Computed values

Q: What does harmonic transition-state theory on rev-vdW-DF2 give for SiH4* dissociation into SiH3* and H* on the Si-terminated (112) surface of tetragonal WSi2 with 16.9 preadsorbed F atoms per nm² (surface cell area 1.24 nm²) (remark: this method missed its lab check on clean surfaces' barriers; the layer has a lower arrangement that the search missed; the surface itself rearranges; the layer rearranges into a higher form than its reference, and a lower one may exist; may include a further rebuilding of the surface)?
A: The log10 of the reactive sticking coefficient at 300 °C, neglecting site blocking by the layer is -16.5.

Q: What does r2SCAN+rVV10//rev-vdW-DF2 give for SiH2I adsorbed on Si-terminated IrSi(011) (axes b < a < c) with 19.1 Ir per nm² adsorbed beforehand (surface cell area 1.57 nm²) (remark: the same calculation in rev-vdW-DF2 missed its lab check on clean surfaces; the surface itself rearranges; an adsorbed state may be short-lived)?
A: The formation energy (gas-phase references: SiH4, HI, H2) is -3.14 eV.

Task: estimate the PBEsol at r2SCAN's lattice result for B on Ge's site next to a vacancy of Si in zinc-blende SiGe in F-43m (an ordered alloy, charge 0, C3v symmetry, local vibrational mode: the highest of 3, 2-fold degenerate) (remark: may depend on the cell's size and k-points).
Answer: wave number within the harmonic approximation 689 1/cm

Q: What does DFT-HSE06 give for an Y–H defect pair (Y_Hf–H_i) in ordered Hf0.5Zr0.5O2 in No. 7 (polar orthorhombic phase, Hf and Zr in alternate (001) planes, charge +1, spin 1/2, about C1 symmetry, nucleus: O with 2 Zr at 2.06 to 2.36 Å, 1 Hf at 2.16 Å and 1 O at 2.34 Å, 2.34 Å from the atom with the most spin)?
A: The ¹⁷O hyperfine coupling (A_xx + A_yy + A_zz)/3 is -43.4 MHz, the uniaxial hyperfine constant b of the oxygen-17 nucleus (A∥ = a + 2b) is -54.2 MHz, the oxygen-17 quadrupole coupling constant (QCC) is -5.35 MHz, the asymmetry parameter of the electric-field-gradient (EFG) tensor is 0.36, the spin density integrated over the atom's Voronoi cell is 0.334 electrons and the s-orbital spin population in the atom's PAW sphere is 0.008 electrons.

Task: estimate the DD-RSH-CAM result for La replacing Zr (La_Zr) in zircon-type ZrSiO4 (remark: less sure for a partly filled d or f shell; a lower state may be missing; this method missed its lab check).
Answer: ε(-/+) − E_v 1.46 eV and E_c − ε(-/+) 6.54 eV

Task: estimate the rev-vdW-DF2 result for the band of the antisymmetric C-H stretch of CH3 bonded to N (2 modes per cell) at the reacting site after the step SiMe3(NMe2) → SiMe3* + NMe2* on clean Mo(110) (cell area 1.1 nm²) (remark: not checked against measurements; the product may have lower forms).
Answer: surface-normal component of the infrared intensity per cell 2.9 km/mol

Q: What does DFT-PBEsol give for the band of the symmetric C-H stretch of CH3 bonded to Pt (3 modes per cell) at the reacting site after the step Pt(MeCp)Me3 → C9H15Pt* + H* (Pt(MeCp)Me3 dissociates at a C-H bond of the ring's methyl) on clean Ru(0001) (cell area 1.0 nm²) (remark: the product may have lower forms)?
A: The mean length of the bonds involved in the stretch is 1.102 Å.

Q: What does harmonic transition-state theory on optB88-vdW//rev-vdW-DF2 give for the loss of one Cl atom from adsorbed RhCl(CO)2 to the Rh(111) surface, leaving Rh(CO)2* and Cl*, at a CH3 precoverage of 6.0 per nm² (surface cell area 1.01 nm²) (remark: the same calculation in rev-vdW-DF2 missed its lab check on clean surfaces' barriers; the layer rearranges into a higher form than its reference, and a lower one may exist; the search may have missed a lower arrangement of the layer; any barrier to entering the layer is left out; may be too fast, as any rise to the separated fragments isn't counted)?
A: The log10 of the reactive sticking coefficient at 300 °C, neglecting site blocking by the layer is 0.0.

Task: estimate the harmonic transition-state theory on r2SCAN+rVV10//rev-vdW-DF2 result for the reaction Zr(C2H5)F3* + H* → ZrF3* + C2H6* on Al-terminated D023-ZrAl3(110) (remark: the same calculation in rev-vdW-DF2 missed its lab check on barriers; the saddle is only one stage's, and another may be higher; DFT didn't follow the whole path).
Answer: log10 of the forward rate constant in s⁻¹ at 200 °C, per site at unit coverages 4.6, log10 of the forward rate constant in s⁻¹ at 300 °C, per site at unit coverages 6.2, log10 of the forward rate constant in s⁻¹ at 400 °C, per site at unit coverages 7.2 and log10(k_rev/s⁻¹) at 300 °C, per site at unit coverages 8.6

Q: What does DFT (LDA) give for P21/c-phase Hf0.5Zr0.5O2 with 6.25% of the cation sites taken by Sc and 3.12% of the anion sites taken by Cl (unstressed, disorder represented by a single Hf15Zr15Sc2O62Cl2 quasirandom cell) (remark: not checked against measurements)?
A: The E − E_Pca2_1 is -50.6 meV per formula unit.

Q: What does ωB97M-V/SMD//B3LYP-D4 with no outer waters give for the aqueous equilibrium [Au(C3H4N2)(H2O)3]³⁺ + C3H4N2 ⇌ [Au(C3H4N2)2(H2O)2]³⁺ + H2O (ligand, in any protonation state: pyrazole) (remark: this method missed its lab check; the method's mean absolute error on like measurements is 9.3 log units)?
A: The log K for binding at 25 °C is 14.3 and the standard reaction free energy ΔG° at 25 °C is -81.6 kJ/mol.

Task: estimate the optB86b-vdW on r2SCAN geometries result for V on Mo's site in MoN in Pnma (rich limits set by the pure elements or spontaneous vacancies, ignoring other compounds) (remark: not checked against measurements; the perfect host can distort, which makes this less sure).
Answer: V impurity formation energy in the Mo-rich limit, referenced to bulk V -1.26 eV and V impurity formation energy in the N-rich limit, referenced to bulk V -2.34 eV

Task: estimate the DLPNO-CCSD(T)/CBS//B3LYP-D4 plus ωB97M-V/SMD solvation result for Si-H cleavage by OH⁻(aq) in SiH(SiH3)2-H (cluster model for Si) (associative attack at 1 molar etchant, with 2 more water molecules included explicitly) (remark: this method missed its lab check; no saddle was found, so a constrained structure stands in for it).
Answer: Gibbs energy of the Si–H cleavage transition state (TS2) at 25 °C measured from the reactants at infinite separation 63.3 kJ/mol

Q: What does transition-state theory with Eckart tunneling on PW6B95-D3(BJ)//ωB97X-D3(BJ) give for the gas-phase conversion of SiH2Cl2 to SiH2ClOC(CH3)(O) via protonolysis by CH3C(O)OH with release of HCl (remark: the same calculation in ωB97M-V missed its lab check on rates)?
A: The base-10 logarithm of the limiting high-pressure rate constant k_∞ in cm³ molecule⁻¹ s⁻¹ at 100 °C is -22.2, the base-10 logarithm of the limiting high-pressure rate constant k_∞ in cm³ molecule⁻¹ s⁻¹ at 200 °C is -20.7, the base-10 logarithm of the limiting high-pressure rate constant k_∞ in cm³ molecule⁻¹ s⁻¹ at 300 °C is -19.7 and the base-10 logarithm of the limiting high-pressure rate constant k_∞ in cm³ molecule⁻¹ s⁻¹ at 400 °C is -19.0.

Q: What does HSE06 (relaxed in HSE06) give for (O2)_i in amorphous In–Ga–Zn–O (In:Ga:Zn = 2:1:2) (mean over sites beside voids) (remark: a learned potential made the glass; not checked against measurements, and a related check on crystals missed)?
A: The E_c − ε(2-/0) is 0.48 eV and the E_c − ε(2-/-) is 0.38 eV.

Q: What does rev-vdW-DF2 on r2SCAN+rVV10 geometries give for free-standing monolayer 1T-PtSe2 with one Pt vacancy and one adsorbed Cs atom (remark: the same calculation in r2SCAN+rVV10 missed its lab check)?
A: The transition-state energy for penetration relative to the free atom is -0.40 eV and the transition-state energy of through-layer migration, adatom on the pristine layer as reference is 1.55 eV.